Formula, Symmetry, Case, Functional, Remark, Result
Sr-site-substituted SrTiO3 in the perovskite structure (3 Ba per 4 f.u.), -, "lowest arrangement found, (001) film at -3% biaxial strain, space group P4mm", r²SCAN+rVV10, not checked against measurements; for one orientation of the dopants, average bond length at the Ba sites 2.795 Å; minimum first-shell bond length R_min of Ba 2.733 Å; ECN of Ba 11.6; greatest distance of any Ba atom from its ideal site 0.15 Å; average bond length at the Sr sites 2.752 Å; minimum first-shell bond length R_min of Sr 2.665 Å
reaction Ti(N(CH3)2)2Cl* → Ti(N(CH3)2)Cl* + N(CH3)2* on Al-terminated γ-TiAl(110), -, -, harmonic transition-state theory on r²SCAN+rVV10//rev-vdW-DF2, the same calculation in rev-vdW-DF2 missed its lab check on barriers; the energy of spin polarization is rev-vdW-DF2's; the slab's lower magnetic state isn't used, "log10(k1/s⁻¹), forward step, T = 200 °C 2.6; log10(k1/s⁻¹), forward step, T = 300 °C 4.3; log10(k1/s⁻¹), forward step, T = 400 °C 5.5; log10 of the reverse reaction rate per site in s⁻¹ at unit coverages and 300 °C 6.4"
TiI2 adsorbed on Si-terminated C54-TiSi2(111), -, -, rev-vdW-DF2, this method missed its lab check, formation energy E_f with respect to solid titanium and gaseous HI and H2 -3.90 eV
Cu, Fm-3m, "adsorbed atomic Cl on the (100) surface, unreconstructed, with the step along [011], on the vicinal (9 -1 1) surface with terraces 11.4 Å wide, one Cl per 7.6 Å of step, with Cl in the terrace's middle, bonded to 2 Cu of the terrace", GGA-PBEsol, not checked against measurements; on a coarse k-mesh; may be a saddle, site energy referenced to the most favourable position at the centre of the terrace 0.17 eV
gaseous MoO(OEt)4, -, -, PBE0-D3(BJ), -, "d_min(Mo-O), central atom to ligand 1.665 Å; longest Mo–O distance from central atom to ligand 1.905 Å; intrinsic atomic orbital charge on the central Mo 1.86 e; q_Bader(Mo), central atom 2.80 e"
reaction Al(C2H5)(dmap)* → Al(C2H5)* + dmap* on Al-terminated θ-CuAl2(001), -, dmap: 1-dimethylamino-2-propoxide, optB88-vdW//rev-vdW-DF2, this method puts whole depositions too far uphill, ΔE of reaction with adsorbates at infinite separation 0.30 eV
Si(100)-(2×1):H with H–Si–Si–H dimers, -, "F atom (in FN; bonded to N) of reacted NF3 (split into FN (on Si) and 2 × F (on Si)), adsorbed at an areal density of 0.85/nm²", r²SCAN ΔSCF on r²SCAN+rVV10 geometries, "not checked against measurements; other products may be lower; less sure, as electrons probably drifted into a level that the hole pulls down", F 1s binding energy shift relative to F bonded to N in gas-phase NF3 -5.08 eV; core-hole screening part of the F 1s CLS relative to F bonded to N in an isolated NF3 molecule -3.55 eV
beta-silicon carbide, -, "N on the C site neighboring a C monovacancy, lowest-energy structure taken separately for each charge", HSE06, not checked against measurements, (0/-) acceptor level above the valence band 2.16 eV; pressure coefficient of the (0/-1) transition level relative to the valence band maximum 7 meV/GPa; pressure coefficient of the depth of the (0/-1) charge transition level below the conduction band edge -9 meV/GPa
cubic yttria, "Ia-3, No. 206", "O interstitial neighboring an O interstitial, charge 0, atom: Y with 7 O at 2.22 to 2.36 Å, 2.2 Å from the defect", r²SCAN ΔSCF, "such values missed their lab check, which had only other elements", Y 3d binding energy shift with respect to the corresponding site in the pristine bulk -0.25 eV; Y 3d BE shift referenced to the mean over Y sites in the pristine host -0.27 eV; initial-state contribution to the Y 3d core-level shift relative to the same site in the perfect crystal -0.25 eV; final-state contribution to the Y 3d core-level shift relative to the same site in the perfect crystal 0.00 eV
"single Bi atom on S-deficient freestanding monolayer 1T-SnS2, with a closest pair of S atoms removed from the top and bottom surfaces", -, -, rev-vdW-DF2 on r²SCAN+rVV10 geometries, the same calculation in r2SCAN+rVV10 missed its lab check, "binding energy at the global-minimum site with respect to the free atom, positive if bound 2.31 eV; transition-state energy for penetration relative to the free atom -0.40 eV; most favourable site energy, adatom on the perfect sheet taken as zero -0.89 eV; saddle-point energy for permeation through the sheet, relative to an adatom on the pristine sheet 1.02 eV"
F transfer from Al(CH3CH(CH2)CH3)2F* to the Al/Co-terminated CoAl(110) surface to give Al(CH3CH(CH2)CH3)2* and F*, -, -, r²SCAN+rVV10//rev-vdW-DF2, "the same calculation in rev-vdW-DF2 missed its lab check; only an estimate, as no saddle converged; the slab's lower magnetic state isn't used", activation energy (Ea) relative to the adsorbed reactant state 0.43 eV; saddle-point energy with respect to the gaseous reactant -1.81 eV
a-SiN:H with 20 at.% H (Si44N62H26 model), -, one NH3 molecule, rev-vdW-DF2 on r²SCAN+rVV10 geometries, "not checked against measurements; the glass is a bond-switching model; for the intact gas, which may also react with the glass; in some cells a lower path may be missing, or counted from a lower form of the glass", "activation energy for diffusion, from the most stable site to the top of the easiest path through the glass (median of 5 cells) 2.49 eV"
the gas-phase reaction SiCl(CH3)3 + SiF(OSiH3)3 → SiF(CH3)3 + SiCl(OSiH3)3, -, second reactant: a molecular model of a fluoride; surface modeled: silica, ωB97M-V//ωB97X-D3(BJ), not checked against measurements, ΔrH(298 K) 11.5 kJ mol⁻¹; free enthalpy of reaction ΔrG at 100 °C and 1 bar 4.7 kJ mol⁻¹; free enthalpy of reaction ΔrG at 200 °C and 1 bar 3.4 kJ mol⁻¹; free enthalpy of reaction ΔrG at 300 °C and 1 bar 2.3 kJ mol⁻¹; free enthalpy of reaction ΔrG at 400 °C and 1 bar 1.2 kJ mol⁻¹
gaseous SnF4(SMe2), -, -, PBE0-D3(BJ), -, "d_min(Sn-F), central atom to ligand 1.894 Å; longest Sn–F distance from central atom to ligand 1.914 Å; r(Sn-S) between the central atom and the ligand 2.619 Å; intrinsic atomic orbital charge on the central Sn 2.04 e; q_Bader(Sn), central atom 2.64 e"
dimerized 2×1 (100) surface of Si0.5Ge0.5 with one chlorine atom chemisorbed on each dimer atom, -, "band of the Ge-Cl stretch of Cl bonded to Ge (4 modes per cell), cell area 1.2 nm²", r²SCAN+rVV10, one random arrangement of the alloy, ν̃_harm of the band's lowest-wavenumber component 401 cm-1; highest harmonic normal-mode frequency within the band 405 cm-1
scandium trialuminide, "Pm-3m, No. 221", "suspended (111)-oriented film, 0.71 nm in thickness,, slab of 3 atomic layers, ordered O adlayer (3.5 atoms/nm²) on the top surface", r²SCAN, -, relaxed interlayer distance between layers 1 and 2 from the top 2.456 Å; relaxed interlayer distance between layers 2 and 3 from the top 2.431 Å
HF on alpha-cristobalite SiO2(101) bearing 4.9 surface NH2 groups per nm², -, "undissociated, 0.61 molecules/nm²", r²SCAN+rVV10, "the surface is metastable, as it has a lower form", "E_def,surf 0.32 eV; distortion energy of the adsorbate, E_dist,ads 0.21 eV; interaction energy of the strained adsorbate and surface in the distortion/interaction analysis -1.27 eV; nonlocal dispersion contribution to the adsorption energy -0.06 eV; ΔZPVE upon adsorption 0.06 eV; maximum adsorbate vibrational wavenumber (harmonic approximation) 2338 cm-1"
wurtzite GaN with 12.5% Ca and 12.5% Sn on the cation sublattice, -, "fully relaxed, single Ga36Ca6Sn6N48 SQS", GGA-PBEsol, not checked against measurements, a lattice parameter 3.299 Å; c-axis length 5.306 Å
gaseous BiH3, -, name: bismuth trihydride, ωB97M-V//ωB97X-D3(BJ), not checked against measurements; the ion is at best metastable, adiabatic electron affinity Eea -0.38 eV; negative-ion vertical detachment energy 0.71 eV
"titanium-doped ZrO2, monoclinic P21/c polymorph, 37.5% cation-site doping", -, "fully relaxed, single Zr20Ti12O64 SQS", r²SCAN+rVV10, -, "Q_Bader(Ti), mean 2.35 e; Q_Bader(Zr), mean 2.68 e; Q_Bader(O), mean -1.28 e"
gas-phase DI channel e⁻ + TeCl(NCO) → 2e⁻ + Te(NCO)⁺ + Cl, -, -, ωB97M-V//ωB97X-D3(BJ), not checked against measurements, thermochemical reaction threshold ΔE(0 K) 11.27 eV
Cl on the Al site at the coincidence interface between Al3Sc(111) and N-terminated TiN(111), -, "interfacial solute density of one atom per 0.87 nm², 1:4 surface cells in coincidence at 0°, TiN side strained by -3.4% and -3.4%", r²SCAN, "not checked against measurements; an idealized interface, with no sites tried inside the TiN; the fracture surfaces are metastable; the conductor would break within itself first", FS segregation energy on the TiN side of the fracture with respect to substitutional solute in bulk Al3Sc (negative favors segregation) -2.26 eV
an isolated pair of neutral Mn and Bi atoms, -, "lowest electronic state found, positive if the Bi end is positive", scalar-relativistic r²SCAN, -, dipole moment at a separation of 0.8 Å 1.49 D; dipole moment at a separation of 0.9 Å -2.27 D; dipole moment at a separation of 1 Å -2.49 D; dipole moment at a separation of 1.1 Å -2.87 D; dipole moment at a separation of 1.2 Å -1.01 D; dipole moment at a separation of 1.3 Å -0.74 D
ZrCl6²⁻ (aq), -, "octahedral, S = 0", ωB97M-V/SMD//B3LYP-D4 with no outer waters, -, zirconium–chlorine Wiberg bond order (WBO) 0.71